Simulation summary

[r2SCAN] Rh in Fm-3m, cleavage through a sheet of interstitial H in the (111) plane, 4.0 H per nm² or 1 per 4 primitive cells of the plane, neutral cell, cut between atomic planes 2.19 Å apart, with H in the crystal before cleaving (remark: r2SCAN probably overstates the clean faces' magnetism; estimated from the stress that remains): expansion perpendicular to the sheet = 0.04 Å